First-principles data

Within a mean-field microkinetic model on r²SCAN+rVV10//rev-vdW-DF2 (worse than guessing on published processes), NiAl grown by thermal ALD on Al/Ni-terminated NiAl(110) with sequential pulses of Ni(Me-AMD)2, AlCl3 and finally H2 (doses: 10 Pa for 2 s then 100 Pa for 10 s then 100 Pa for 10 s, with 5 s purges, Me-amd: N,N'-dimethylacetamidinate) (remark: this model missed its lab check; growth from the precursor alone may be false; the precursor already loosens a ligand as it lands; the model has no sink for the precursor's carbon, so any that stays limits growth; no growth of NiAl, with solid AlN favoured; that may be false, as this functional puts deposition too far uphill; not yet steady) is found to have a net areal density of Al atoms added per cycle at 200 °C of 0.00 atoms/nm² and a net areal density of Ni atoms added per cycle at 200 °C of 0.13 atoms/nm². Within r²SCAN+rVV10//rev-vdW-DF2, NiCl2* dissociation to NiCl* + Cl* on the NiSi(111) surface exposing both Ni and Si (remark: the same calculation in rev-vdW-DF2 missed its lab check; it probably has a faster way to split) is found to have an activation energy (E_a) relative to the adsorbed reactant state of 0.25 eV and an apparent activation energy relative to the gas-phase reactant of -3.80 eV.